Crystal & Symmetry & Case & Method & Remark & Result \\
\hline
cubic perovskite BaZrO3 & - & magnesium-on-barium substitution, 1 in 8 & BEEF-vdW & doubtful: it includes the strain energy of another functional's geometry & ΔE_sub 2.7 eV \\
YB2C & Pbam & (010)-oriented surface, 13.6 Å film & PET-OMat-S (machine-learned potential) & - & surface energy per unit area 2.8 J m-2 \\
CsHgBrI2 & P2_1/m & (010)-oriented surface, 6.7 Å film & DFT (PBEsol) & - & surface energy per unit area 0.1 J m-2 \\
Ta4MoC4 & I4/m & (100)-oriented surface, 3.5 Å film & r2SCAN meta-GGA & - & average nearest-neighbour interatomic distance 2.069 Å; slab thickness between the outermost nuclei 2.846 Å; minimum nearest-neighbour distance 2.047 Å \\
Cs3Bi2 & C2/c & - & r2SCAN meta-GGA & - & density of states within about 0.4 eV of the Fermi energy 0.902 states/eV per atom \\
CaAuInGa & Cmc21 & (110) surface, 12.5 Å film & MS1 & - & density of states within about 0.2 eV of the Fermi energy 0.381 states/eV per atom \\
Co4NiCu & P3m1 & (11-20)-oriented surface, 6.1 Å film & SOGGA & - & E_vac − EF 4.5 eV \\
In2Ga4As5Sb & Pm & - & r2SCAN meta-GGA & - & a-axis length 7.241 Å; lattice constant b 4.155 Å; lattice constant c 10.22 Å \\
MgAl2O4 spinel & - & iron-on-aluminum substitution, 1 in 16 & DFT (PBEsol) & - & theoretical energy gap between occupied and unoccupied states 0.717 eV \\
HfZrVSe6 & R3 & - & DFT-LDA & - & spin polarisation near the Fermi level 60.23 %; highest spin magnetic moment among all atomic sites 1.082 μB \\
In4Ga2Te3Se3 & Cm & Sb substituting for Te (next to 2 Ga and 1 In), 1 in 9 & r2SCAN+D4 & - & ΔE_sub 1.4 eV \\
Mn4AlSnC2 & P-6m2 & neutral aluminum monovacancy, 32-atom cell & PBEsol+DMFT & not the ground state & max. long-lived d moment (PM state) 1.916 μB; max. d-shell μ_inst 2.620 μB \\
orthorhombic CaZrO3 & Pnma & cadmium-on-zirconium substitution, 1 in 8 & LC-ωPBE & - & theoretical energy gap between occupied and unoccupied states 5.319 eV; total spin magnetic moment of the cell 2 μB; highest spin magnetic moment among all atomic sites 0.377 μB \\
Sc3S4 & P-1 & P substituting for S (4-fold site), 1 in 16 & DFT-LDA & - & density of states within about 0.4 eV of the Fermi energy 0.273 states/eV per atom \\
MoRu2Ni & - & (100) surface slab, about 8 Å thick ({11-20} on the underlying hexagonal axes), with Pt for the outermost Ni & DFT (PBEsol) & - & density of states within about 0.2 eV of the Fermi energy 1.159 states/eV per atom \\
NbRu2RhAl2 & P4mm & Co substituting for Ru (14-fold site), 1 in 8 & HSEsol & - & density of states within about 0.4 eV of the Fermi energy 0.346 states/eV per atom \\
Y8Ge5Te & I-4 & Sb substituting for Ge (site 1 of 2), 1 in 10 & TM & doubtful: it includes the strain energy of another functional's geometry & ΔE_sub -0.2 eV \\
Nb5Si4 & P6_3/mcm & lead-on-silicon substitution (8-fold site), 1 in 16 & SG4 & - & ΔE_sub 4.4 eV \\
Pd5SnTe2 & I4/mmm & - & HSE06+D3(BJ) & doubtful: it includes the strain energy of another functional's geometry & enthalpy of formation -0.6 eV atom⁻¹ \\
Cs2Mn3Te4 & Ibam & neutral cesium monovacancy, 36-atom cell, from the pure elements & r2SCAN+rVV10 & not the ground state; doubtful: it includes the strain energy of another functional's geometry & formation energy E_f 3.1 eV \\
Ti3Ag2Al & P4/mmm & - & r2SCAN+rVV10 & - & theoretical electronic band gap 0.0 eV \\
Hf4Mn & I4/m & titanium-on-hafnium substitution, 1 in 20 & DFT (PBEsol) & - & density of states within about 0.4 eV of the Fermi energy 1.015 states/eV per atom \\
MgZn5Se2Te4 & P3m1 & neutral Se interstitial, 36-atom cell, from the pure elements & DFT (PBEsol) & - & formation energy E_f 1.0 eV \\
Ba2Pt3AgSn4 & P-4m2 & neutral Pt vacancy (5-fold site), 30-atom cell, from the pure elements & HSE06 hybrid DFT & doubtful: it includes the strain energy of another functional's geometry & formation energy E_f 2.3 eV \\